Calculated properties

formula	case	method	remark	result
mono-H-terminated Si(100)-(2×1) (one H bonded to each dimer atom)	etch step (*Si)2(*SiH)Si(OH) + HF(g) → (*Si)2SiF(OH) + *SiH2 (HF breaking the Si-Si dimer bond), A = 1.18 nm² per surface cell	rev-vdW-DF2//r²SCAN+rVV10	r2SCAN+rVV10 missed its lab check on barriers	forward activation barrier starting from the adsorbed reactant 1.50 eV; TS energy relative to separated reactants 1.00 eV; reverse barrier 2.43 eV
Al(111) with 5.4 Cl/nm² on the terrace	etch step *AlCl2 + *Cl → AlCl3(g) (the Al is an adatom, and takes Cl from the terrace), A = 1.10 nm² per surface cell	RPBE//r²SCAN+rVV10	not checked against measurements	activation barrier 0.14 eV; overall energy barrier, desorption included (largest energy rise from any state to any later state) 0.14 eV
amorphous WO3 with 4.1 OH per nm² (a model of tungsten's native oxide)	reaction O-H* + HfCp2Cl2 → O-Hf(C5H5)2Cl* + HCl (HfCp2Cl2 = dichlorobis(cyclopentadienyl)hafnium), 1.46 nm² cell	HSE06-D3(BJ)//r²SCAN+rVV10	r2SCAN+rVV10 missed its lab check on barriers; a lower path may exist; a structure isn't fully relaxed; one patch of a glass that a learned potential made	ETS − EIS, with the adsorbed state as initial state (IS) 0.72 eV; TS energy relative to separated reactants -0.52 eV
Cu2O(100) with 5.6 bridging OH per nm² (a model of copper's native oxide)	reaction CoCp2 → Co(C5H5)* + C5H5* (CoCp2 = bis(cyclopentadienyl)cobalt), 1.43 nm² cell	HSE06-D3(BJ)//r²SCAN+rVV10	r2SCAN+rVV10 missed its lab check on barriers; a higher saddle may lie on the way; a lower path may exist; a spin crossing wasn't calculated; its electronic state is in doubt	ETS − EIS, with the adsorbed state as initial state (IS) 1.52 eV; TS energy relative to separated reactants 0.69 eV
TiN(100) (clean surface)	reaction [C4H9S]* + Ru(tmm)(CO)3 → [C4H9S]Ru(tmm)(CO)2* + CO (Ru(tmm)(CO)3 = tricarbonyl(trimethylenemethane)ruthenium) at a full inhibitor layer of butanethiol (bound by BuSH → C4H9S* + ½ H2; 5.6 per nm²), slab cell with a surface area of 1.78 nm²	optB88-vdW//r²SCAN+rVV10	not checked against measurements; from a constrained structure, not a true saddle; its electronic state is in doubt; the reference layer relaxed to a lower form	ETS − EIS, with the adsorbed state as initial state (IS) 5.11 eV
β-Si3N4(0001) with 6.0 OH/nm² and 6.0 NH/nm²	reaction O-H* + RuCp2 → O-Ru(C5H5)* + CpH (RuCp2 = bis(cyclopentadienyl)ruthenium), slab cell with a surface area of 1.50 nm²	ωB97M-V//r²SCAN+rVV10	r2SCAN+rVV10 missed its lab check on barriers; the slab has a lower form	ETS − EIS, with the adsorbed state as initial state (IS) 2.17 eV; TS energy relative to separated reactants 1.41 eV
clean AlAs(110) surface	reaction Al(CH3)3(g) → Al(CH3)2* + CH3* (dissociative adsorption; Al(CH3)2 goes to the As atom and CH3 to the Al atom) at two bonded surface atoms (bare Al and bare As), lateral cell area of 1.36 nm²	RPBE//r²SCAN+rVV10	r2SCAN+rVV10 missed its lab check on barriers	surface reaction barrier from the adsorbed reactant, E_act -0.05 eV; transition state energy with respect to the isolated reactants -0.35 eV; reverse barrier 0.00 eV; effective energy barrier (largest climb from any state to any later state on the path) 0.00 eV
non-crystalline Na2Si2O5	reaction Si-O + H2O → Si-OH + H-O of one molecule with one Si-O bond, one representative 1.56 Å bond forming angles of 112°, 113° and 144° at O, with 4 O ligands on the attacked Si and 1 Si and 3 Na on the leaving O	r²SCAN+rVV10	barely checked against measurements; a learned potential made the glass; other bonds change too; probably about 0.2 eV too low, to judge by coupled cluster on molecules; the search is unsure in glasses with a metal; includes the molecule's move from another atom, where it may react more easily; the attacked bond doesn't fully break	ETS − E(lowest state of the molecule beside the bond) 1.52 eV
hydroxylated α-cristobalite SiO2(101) (4.9 OH/nm², single silanols)	etch step (*O)3HfF + HF(g) → (*O)2HfF2···*OH (HF adding across the Hf-O back bond; Hf in place of the reacting Si atom), 1.63 nm² slab model	HSE06-D3(BJ)//r²SCAN+rVV10	r2SCAN+rVV10 missed its lab check on barriers; a lower path may exist	E(TS) − E(adsorbed reactants) 0.37 eV; barrier height relative to the separated reactants -0.38 eV; reverse barrier 0.41 eV
a-HfO2 (6.7 OH/nm²)	reaction Si(nBu)(OH)3 → C4H11O3Si* + H* (by O-H scission; Si(nBu)(OH)3 = butyltrihydroxysilane), slab cell with a surface area of 1.19 nm²	ωB97M-V//r²SCAN+rVV10	r2SCAN+rVV10 missed its lab check on barriers; one patch of a glass that a learned potential made; other bonds change too	ETS − EIS, with the adsorbed state as initial state (IS) 0.33 eV; TS energy relative to separated reactants -1.63 eV
otherwise H-covered Si(001)-2×1, with one Ge atom just under the site	reaction SiH2Cl2(g) → SiH2Cl* + Cl* (dissociative adsorption) at the two atoms of one dimer (bare Si and bare Si), 2.36 nm² cell	ωB97M-V//r²SCAN+rVV10	r2SCAN+rVV10 missed its lab check on barriers	surface reaction barrier from the adsorbed reactant, E_act 0.13 eV; transition state energy with respect to the isolated reactants -0.41 eV; reverse barrier 2.11 eV; effective energy barrier (largest climb from any state to any later state on the path) 0.13 eV
clean (001) surface of germanium with 2×1 periodicity	reaction GeH4(g) → GeH3* + H* (dissociative adsorption; GeH3 goes to the Ge atom and H to the Ga atom) at the two atoms of one dimer (bare Ge and bare Ga), lateral cell area of 2.56 nm²	HSE06-D3(BJ)//r²SCAN+rVV10	r2SCAN+rVV10 missed its lab check on barriers; a lower path may exist	surface reaction barrier from the adsorbed reactant, E_act 0.88 eV; transition state energy with respect to the isolated reactants 0.41 eV; reverse barrier 1.61 eV; effective energy barrier (largest climb from any state to any later state on the path) 0.88 eV
a-Al2O3 (7.2 OH/nm²)	reaction O-H* + InCp → O-In* + CpH (InCp = (cyclopentadienyl)indium), slab cell with a surface area of 1.11 nm²	ωB97M-V//r²SCAN+rVV10	r2SCAN+rVV10 missed its lab check on barriers; one patch of a glass that a learned potential made; the adsorbed molecule has a nearly broken bond; the slab has a lower form	ETS − EIS, with the adsorbed state as initial state (IS) 1.06 eV
(2×1)-reconstructed Ge(100) surface with each dimer atom capped by a single H	etch step (*Ge)2(*GeH)GeF + H2O(g) → (*Ge)2GeF(OH) + *GeH2 (H2O breaking the Ge-Ge dimer bond), 1.28 nm² slab model	r²SCAN+rVV10	this method missed its lab check on barriers	E(TS) − E(adsorbed reactants) 1.06 eV; barrier height relative to the separated reactants 0.67 eV; reverse barrier 0.97 eV
non-crystalline CaMgSi2O6	reaction Si-O + H2O → Si-OH + H-O of one molecule with one Si-O bond, average of 3 typical bonds	PBE0-D3(BJ) on r²SCAN+rVV10 geometries	barely checked against measurements; a learned potential made the glass; probably about 0.2 eV too low, to judge by coupled cluster on molecules; the search is unsure in glasses with a metal; at some sites the attacked bond doesn't fully break; includes the molecule's move from another atom, where it may react more easily; at some sites a higher saddle may lie on the way	ETS − E(lowest state of the molecule beside the bond) 1.37 eV
β-ZrF4(100) carrying one extra ZrF4 formula unit	ligand transfer F* + TiCl4 → Cl* + TiFCl3, which hands Cl to the added Zr atom (originally bonded to 6 F), A = 1.54 nm² per surface cell	RPBE//r²SCAN+rVV10	r2SCAN+rVV10 missed its lab check on barriers; a higher saddle may lie on the way; a lower path may exist; the saddle may be that of another motion; this method's largest rise lies between other states	forward activation barrier starting from the adsorbed reactant -0.45 eV; TS energy relative to separated reactants 0.57 eV; reverse activation barrier relative to an intermediate 0.09 eV; overall energy barrier, desorption included (largest energy rise from any state to any later state) 1.07 eV
a-Ta2O5 (4.7 OH/nm²)	reaction AcOH* → AcOH at a full inhibitor layer of acetic acid (bound by AcOH + OH* → C2H3O2* + H2O; 3.9 per nm²), slab cell with a surface area of 1.27 nm²	optB88-vdW//r²SCAN+rVV10	r2SCAN+rVV10 missed its lab check on layers' densities and losses; an unconfirmed saddle; one patch of a glass that a learned potential made; the saddle may be that of another motion; the slab has a lower form	activation energy 0.91 eV
borophosphosilicate glass with a 3:2:14 molar ratio of boron to phosphorus to silicon (model composition Si28B6P4O75)	reaction P=O + NH3 → P(NH2)-OH of one molecule with one P=O bond, at the bond with the lowest-energy activated complex found	r²SCAN on r²SCAN+rVV10 geometries	barely checked against measurements; the glass is a bond-switching model; probably about 0.2 eV too low, to judge by coupled cluster on molecules	ETS − E(lowest state of the molecule beside the bond) 1.51 eV
H-passivated AlN(0001), except at the reaction site	reaction GaCH3(g) + NH2* → NH(GaH(CH3))* (insertion in a surface bond) at a surface Al atom, 3/4 ML H, with an H-terminated Al neighbour, 1.00 nm² supercell	RPBE//r²SCAN+rVV10	not checked against measurements; a higher saddle may lie on the way; an electron probably moves on adsorption; the surface has already gained unpaired spins; the surface rearranged as it relaxed	surface reaction barrier from the adsorbed reactant, E_act 0.91 eV
bare Cu(111)	reaction Hf(MeCp)2Me(OMe) → C14H19HfO* + H* (by C-H scission; Hf(MeCp)2Me(OMe) = methoxo(methyl)bis(methylcyclopentadienyl)hafnium), 1.48 nm² cell	RPBE//r²SCAN+rVV10	r2SCAN+rVV10 missed its lab check on barriers	ETS − EIS, with the adsorbed state as initial state (IS) 2.11 eV; TS energy relative to separated reactants 2.70 eV
(110) surface of NiAl with 4.3 terrace F per nm²	etch step *NiF + *F → NiF2(g) (the Ni is an adatom, and takes F from the terrace), A = 0.92 nm² per surface cell	r²SCAN+rVV10	not checked against measurements; a higher saddle may lie on the way	activation barrier 0.11 eV; activation energy of the reverse reaction, measured from the adsorbed products 0.21 eV
stepped 4H-SiC(000-1) surface with bilayer steps, H-terminated except at the reaction site	reaction GeH4(g) → GeH3* + H* (dissociative adsorption; GeH3 goes to the C atom and H to the Si atom) at an atom of a step's edge and the lower terrace's nearest (bare Si and bare C), lateral cell area of 2.62 nm²	r²SCAN+rVV10	this method missed its lab check on barriers; no saddle was found; the barrier from the intact adsorbed state is unknown	activation barrier from the start of the path 0.00 eV
H12Si108 model of a-Si:H with 10% H	reaction Si-Si + NH3 → Si-NH2 + H-Si of one molecule with one Si-Si bond, average of 3 typical bonds	PBE0-D3(BJ) on r²SCAN+rVV10 geometries	barely checked against measurements; a learned potential made the glass; probably about 0.2 eV too low, to judge by coupled cluster on molecules; many such bonds gave no path; at some sites a higher saddle may lie on the way; at some sites it includes the molecule's move from another atom, where it may react more easily	ETS − E(lowest state of the molecule beside the bond) 2.59 eV
clean anatase TiO2(101) surface	reaction SiMe3(NMe2) → SiMe3* + NMe2* (dissociative adsorption), lateral cell area of 1.16 nm²	r²SCAN+rVV10	this method missed its lab check on barriers	surface reaction barrier from the adsorbed reactant, E_act 0.78 eV; transition state energy with respect to the isolated reactants -0.47 eV; reverse barrier 0.86 eV; effective energy barrier (largest climb from any state to any later state on the path) 0.78 eV